{"formula": "potassium hexafluorobromate(V)", "sg": "R-3m", "xc": "r2SCAN meta-GGA", "minimum Br–F interatomic distance [Å]": 1.88, "minimum K–F interatomic distance [Å]": 2.87}
{"formula": "TbCo2In", "sg": "Pmma", "xc": "r2SCAN meta-GGA", "Tb 5d partial density of states at the Fermi level per eV per Tb atom": 0.59, "Co 3d partial density of states at the Fermi level per eV per Co atom": 0.63, "In 5s partial density of states at the Fermi level per eV per In atom": 0.022, "In 5p partial density of states at the Fermi level per eV per In atom": 0.24}
{"formula": "Sc2AlN", "sg": "P63/mmc", "xc": "r2SCAN meta-GGA", "ε″ (interband, 3 eV)": 7.9, "ε″ (interband, 5 eV)": 7.3}
{"formula": "Tl2CeYS4", "sg": "P2/m", "xc": "r²SCAN+rVV10 shifted to the HSE06 gap", "n (E ∥ a, λ = 589 nm)": 2.48, "refractive index at 589 nm for light polarized along b": 2.48, "refractive index n for 589 nm light polarised normal to (001)": 2.51}
{"formula": "Ti4FeRu5", "sg": "P4/mmm", "xc": "r2SCAN meta-GGA", "maximum spin moment within an atomic sphere [μ_B]": 3.43}
{"formula": "K3NaOs2O9", "sg": "P63/mmc", "xc": "r2SCAN meta-GGA", "lightness (L*)": 47, "color coordinate a*": -1, "CIELAB b*": -8, "colour coordinate C* (CIELAB)": 8}
{"formula": "LiTl2CmCl6", "sg": "P-1", "xc": "r²SCAN+rVV10", "total moment μ_tot [μB per formula unit]": 0.00}
{"formula": "Tl3CeSb2S6", "sg": "C2/m", "xc": "r²SCAN+rVV10", "net magnetization [μB per atom]": 0.08}
{"formula": "HfMn2Al5", "sg": "I4/mmm", "xc": "r2SCAN meta-GGA", "ε″ (interband, 0.5 eV)": 52, "ε″ (interband, 0.75 eV)": 34, "ε″ (interband, 1 eV)": 33, "ε″ (interband, 1.25 eV)": 36, "ε″ (interband, 1.5 eV)": 26, "ε″ (interband, 2 eV)": 25}
{"formula": "MgRh4Sn6", "sg": "I-42m", "xc": "r2SCAN meta-GGA", "11 component of the elastic stiffness tensor in Voigt notation [GPa]": 203, "12 component of the elastic stiffness tensor in Voigt notation [GPa]": 71.0, "13 component of the elastic stiffness tensor in Voigt notation [GPa]": 75.7, "33 component of the elastic stiffness tensor in Voigt notation [GPa]": 211, "44 component of the elastic stiffness tensor in Voigt notation [GPa]": 60.0, "66 component of the elastic stiffness tensor in Voigt notation [GPa]": 38.1}
{"formula": "Sr2CaMnO6", "sg": "Pm", "xc": "HSE06 hybrid DFT", "maximum absolute site-projected moment within Mn spheres [μ_B]": 2.51, "maximum absolute site-projected moment within O spheres [μ_B]": 0.47}
{"formula": "Na5Gd4Si4O16F", "sg": "I-4", "xc": "r2SCAN meta-GGA", "Gd 5d PDOS per atom integrated over occupied states": 1.2, "gadolinium 5d band centre (filled states only, valence band top at zero) [eV]": -2.70, "Gd 4f PDOS per atom integrated over occupied states": 7.1, "gadolinium 4f band centre (filled states only, valence band top at zero) [eV]": -1.96, "Si 3p PDOS per atom integrated over occupied states": 0.9, "silicon 3p band centre (filled states only, valence band top at zero) [eV]": -3.56}